At the DFT-r2SCAN level, Mn at the (11-24)[1-100] symmetric tilt grain boundary in hcp Ru (substituting for Ru, 3.1 solute atoms per nm²) shows a minimum Mn–Ru separation of 2.74 Å, a Q_Bader of solute Mn of 0.75 e, a normal expansion relative to the clean grain boundary of 0.03 Å and a local magnetic moment on the Mn solute of 3.71 μB.